| crystal | system | method | remark | result |
|---|---|---|---|---|
| α-cristobalite SiO2(101) (Si-H coverage 4.9 nm⁻²) | reaction Si-H* + Hf(NEtMe)4 → Si-NEtMe* + HfH(NEtMe)3 (Hf(NEtMe)4 = tetrakis(ethylmethylamido)hafnium), slab cell with a surface area of 1.63 nm² | r2SCAN+rVV10 | not checked against measurements | ΔEr for forming the adsorbed products from the non-interacting reactants -0.21 eV; reaction energy including product desorption, relative to the separated reactants 0.12 eV; ΔE_des (gaseous product) 0.33 eV |
| bare (100) face of TiN | reaction Mo(cht)(CO)3 → Mo(cht)(CO)2* + CO* (and then CO leaves to the gas; Mo(cht)(CO)3 = tricarbonyl(cycloheptatriene)molybdenum) at a full inhibitor layer of pyridine (bound by pyridine → C5H4N* + ½ H2; 4.5 per nm²), less one molecule per cell,, slab cell with a surface area of 1.78 nm² | r2SCAN+rVV10 | not checked against measurements | ΔEr for forming the adsorbed products from the non-interacting reactants 0.86 eV; reaction energy including product desorption, relative to the separated reactants 0.56 eV |
| amorphous HfO2 film surface with an areal OH density of 6.7/nm² | reaction [C6H5FN]* + HfCl4 → Cl* + [C6H5FN]HfCl3 at a full inhibitor layer of FC6H4NH2 (bound by FC6H4NH2 + OH* → C6H5NF* + H2O; 3.3 per nm²), less one molecule per cell,, slab cell with a surface area of 1.19 nm² | ωB97M-V//r2SCAN+rVV10 | not checked against measurements; in the adsorbed product the ligand only bridges to the surface; one patch of a glass that a learned potential made | ΔEr for forming the adsorbed products from the non-interacting reactants -1.59 eV |
| W(110) (clean surface) | reaction MoOF4 → MoOF3* + F* at a full inhibitor layer of butanethiol (bound by BuSH → C4H9S* + ½ H2; 6.1 per nm²), slab cell with a surface area of 1.48 nm² | r2SCAN+rVV10 | not checked against measurements | ΔEr for forming the adsorbed products from the non-interacting reactants -2.60 eV |
| amorphous Si3N4 with 4.3×10¹⁴ cm⁻² NH2 and 4.3×10¹⁴ cm⁻² NH | reaction [C6H5O]* + Hf(NMe2)4 → NMe2* + [C6H5O]Hf(NMe2)3 (Hf(NMe2)4 = tetrakis(dimethylamido)hafnium) at a full inhibitor layer of phenol (bound by phenol → C6H5O* + H*; 1.7 per nm²), less one molecule per cell,, slab cell with a surface area of 1.16 nm² | r2SCAN+rVV10 | not checked against measurements; its edge-sharing tetrahedra may be unusually reactive; one patch of a glass that a learned potential made; the slab has a lower form | ΔEr for forming the adsorbed products from the non-interacting reactants -1.36 eV; reaction energy including product desorption, relative to the separated reactants -0.16 eV |
| Ru(0001) (clean surface) | reaction C8H17S* → C8H17* + S* at a full inhibitor layer of 1-octanethiol (bound by OctSH → C8H17S* + ½ H2; 5.7 per nm²), slab cell with a surface area of 1.57 nm² | r2SCAN+rVV10 | this method missed its lab check on layers' densities and losses; the products may lie far above their lowest places | reaction energy to the adsorbed products 0.49 eV |
| Cu(100) (clean surface) | reaction MoCl5 → MoCl4* + Cl* at a full inhibitor layer of aniline (bound by aniline → C6H6N* + ½ H2; 3.9 per nm²), slab cell with a surface area of 1.01 nm² | r2SCAN+rVV10 | not checked against measurements; the inhibitors move aside, over an unknown barrier | ΔEr for forming the adsorbed products from the non-interacting reactants -1.90 eV |